Computed values

Task: estimate the HSEsol result for SrBi2O6 (P-31m, trigonal).
Answer: net magnetization 0.00 μB per atom

Q: What does HSE06 give for ordered Ga0.875Al0.125N (P3m1, trigonal)?
A: The net magnetization is 0.00 μB per atom.

Task: estimate the r2SCAN result for MnFe2 (Cmcm) (remark: the magnetic order is undecided).
Answer: net magnetization 3.12 μB per atom

Task: estimate the r2SCAN result for τ-Mo2Co21B6.
Answer: net magnetization 0.86 μB per atom

Q: What does r2SCAN+rVV10 give for Rb2PaF7 (C2/c)?
A: The net magnetization is 0.00 μB per atom.

Q: What does HSE06 give for HgGa4Sb4Te (R3m, rhombohedral)?
A: The net magnetization is 0.00 μB per atom.

Task: estimate the r2SCAN result for Ti3SnC2 MAX phase (P63/mmc).
Answer: net magnetization 0.00 μB per atom

Q: What does r2SCAN+U give for Y2Cr3O12 (Fddd, orthorhombic)?
A: The net magnetization is 0.00 μB per atom.

Task: estimate the r2SCAN result for Ta2Mo (P4/nmm).
Answer: net magnetization 0.00 μB per atom

Q: What does r2SCAN give for Y2ZrO5 (C2/m, monoclinic)?
A: The net magnetization is 0.00 μB per atom.

Task: estimate the r2SCAN+U result for SrZnMn(PO4)2 (P-1, triclinic).
Answer: net magnetization 0.00 μB per atom

Q: What does r2SCAN+U give for Mg3Fe2O7 (Cmc2_1, orthorhombic)?
A: The net magnetization is 0.00 μB per atom.

Task: estimate the HSE06 result for ScB3O6 (Ibam, orthorhombic).
Answer: net magnetization 0.00 μB per atom

Task: estimate the r2SCAN+rVV10 result for SiP2O7 (P6_3/m, hexagonal).
Answer: net magnetization 0.00 μB per atom

Q: What does r2SCAN give for BaTi2Nb2O6 (P4/mmm, tetragonal)?
A: The net magnetization is 0.00 μB per atom.

Task: estimate the r2SCAN+rVV10 result for La3CuSnSe7 (P63).
Answer: net magnetization 0.00 μB per atom